Computed values

We ran r2SCAN+rVV10 on a neutral iron monovacancy in FeOBr in P2/c (supercell size: 24 atoms) and found that its net spin moment of the cell is 2.005 μB and its largest spin moment on one atom is 3.909 μB.
When PdCo in P3m1 is calculated with DFT (r2SCAN) (remark: doubtful), the net spin moment of the cell is 27.31 μB.
When iridium on the silicon site in beta-cristobalite SiO2 in I-42d (6.25% Ir doping) is calculated with DFT (PBEsol), the net spin moment of the cell is 3 μB and the largest spin moment on one atom is 1.363 μB.
When nickel on the gallium site in hexagonal GaInO3 (1 of 8 replaced) is calculated with BEEF-vdW, the net spin moment of the cell is 1.001 μB and the largest spin moment on one atom is 0.749 μB.